Q: What does r²SCAN give for Ni3 Si2(130) (space group Cmcm) (spin-restricted)?
A: The surface energy γ is 1.53 J/m².